First-principles data

PBEsol predicts that Ti-site Hf (Hf_{Ti}) in cubic Ti2WAl (Fm-3m) (substituted fraction x = 1/16) has an average DOS within approximately ±0.4 eV of the Fermi level of 0.671 states/eV per atom.